Computed values

AgSiF5 (C2/c) / r2SCAN / average Bader charge of Ag: 0.86 e / average Bader charge of Si: 3.42 e / average Bader charge of F: -0.85 e
C12H8N2O4Zn (Fdd2) / r²SCAN+rVV10 / average Bader charge of N: -1.35 e / average Bader charge of H: 0.12 e / average Bader charge of Zn: 1.33 e / average Bader charge of C: 0.45 e / average Bader charge of O: -1.25 e
ZrCoSn (P-62m) / r2SCAN / average Bader charge of Zr: 1.46 e / average Bader charge of Co: -1.04 e / average Bader charge of Sn: -0.42 e
Y3Ni4Zn7 (C2/m) / r2SCAN / average Bader charge of Y: 1.67 e / average Bader charge of Ni: -0.79 e / average Bader charge of Zn: -0.26 e
La2PdSi (Amm2) / r2SCAN / average Bader charge of La: 1.37 e / average Bader charge of Pd: -1.38 e / average Bader charge of Si: -1.37 e
BiSc2TeO8 (Cmmm) / r2SCAN / average Bader charge of Bi: 2.25 e / average Bader charge of Sc: 2.15 e / average Bader charge of Te: 3.46 e / average Bader charge of O: -1.25 e
Na4Pu3ZrS8 (R-3m) / r2SCAN / average Bader charge of Na: 0.87 e / average Bader charge of Pu: 1.73 e / average Bader charge of Zr: 2.13 e / average Bader charge of S: -1.35 e
Cs2NbF7 (C2/c) / r2SCAN / average Bader charge of Cs: 0.94 e / average Bader charge of Nb: 3.15 e / average Bader charge of F: -0.72 e
Ce2RuAl (P63cm) / r2SCAN / average Bader charge of Ce: 0.88 e / average Bader charge of Ru: -2.00 e / average Bader charge of Al: 0.25 e
MgGaCrO4 (P4122) / r²SCAN+U / average Bader charge of Mg: 1.75 e / average Bader charge of Ga: 1.98 e / average Bader charge of Cr: 1.86 e / average Bader charge of O: -1.40 e
IrPd8Pt2 (C2/m) / r2SCAN / average Bader charge of Ir: -0.01 e / average Bader charge of Pd: 0.05 e / average Bader charge of Pt: -0.18 e
LaAu6Al3 (P1) / r2SCAN / average Bader charge of La: 1.73 e / average Bader charge of Au: -1.21 e / average Bader charge of Al: 1.85 e
Co2NiIr2 (P-1) / r2SCAN / average Bader charge of Co: 0.36 e / average Bader charge of Ni: 0.10 e / average Bader charge of Ir: -0.41 e
Rb2Am3O6 (C2/m) / r2SCAN / average Bader charge of Rb: 0.83 e / average Bader charge of Am: 2.07 e / average Bader charge of O: -1.31 e
Ti2Pd4In3 (C2/m) / r2SCAN / average Bader charge of Ti: 1.42 e / average Bader charge of Pd: -0.93 e / average Bader charge of In: 0.29 e
ScCu2Au8 (C2/m) / r2SCAN / average Bader charge of Sc: 1.73 e / average Bader charge of Cu: 0.39 e / average Bader charge of Au: -0.31 e